amorphous SiO2 with 4.1 OH per nm², reaction O-H* + Hf(NMe2)4 → O-Hf(NMe2)3* + HNMe2 (Hf(NMe2)4 = tetrakis(dimethylamido)hafnium) at a full inhibitor layer of butyl(dimethylamino)dimethylsilane (bound by SiMe2(nBu)(NMe2) + H* → SiC6H15* + C2H7N; 2.1 per nm²), 1.45 nm² cell, gas at 10 Pa
functional: transition-state theory on r2SCAN+rVV10
remark: not checked against measurements; from a constrained structure, not a true saddle; one patch of a glass that a learned potential made; the slab has a lower form; the true top may be higher; with estimated vibrations
log10(net TOF / s⁻¹) at 150 °C, without competing reactions: -8.1
log10(net TOF / s⁻¹) at 250 °C, without competing reactions: -7.6
log10(net TOF / s⁻¹) at 350 °C, without competing reactions: -7.2